With PBEsol ΔSCF on r²SCAN+rVV10 geometries, we obtain for a surface Ru atom (bonded to 9 Ru, and to Cl of the adsorbate; 1.2 Å below the adsorbate-free surface's top heavy atom) beside intact adsorbed SiMe2Cl2 on Ru(0001)-p(2×2)-O (θ = 1/4, hcp sites) (adsorbed at an areal density of 0.99/nm²) (remark: its lab check passed, but had no case like this; at best metastable, as a reacted form is lower) a core-level Ru 3d5/2 binding energy (from the Fermi level, calibrated to one measured line) of 279.66 eV and a core-level Ru 3d5/2 binding-energy shift (relative to the substrate's own line) of -0.34 eV.
Calculations on a surface Ru atom (bonded to 6 Al and 4 Ru, and to O and C of the adsorbate; 0.1 Å above the adsorbate-free surface's top heavy atom; one of 2 alike) beside intact adsorbed CoCp(CO)2 on bare RuAl (110) substrate (adsorbed at an areal density of 1.00/nm²) with r²SCAN ΔSCF on r²SCAN+rVV10 geometries (remark: its lab check passed, but had no case like this; its calibration, in a metal, may not carry over) yield a core-level Ru 3d5/2 binding energy (from the Fermi level, calibrated to one measured line) of 278.88 eV.